Al2CuNiRu2 (P4mm, tetragonal), at 10 GPa
functional: DFT (r2SCAN)
lattice parameter a: 2.913 Å
cell parameter along the c axis: 17.03 Å
mass density: 8.693 g/cm^3
mean nearest-neighbour (NN) spacing: 2.488 Å
shortest center-to-vertex distance in the Ni coordination polyhedron: 2.426 Å
maximum first-shell Ni–neighbour separation r_max: 2.913 Å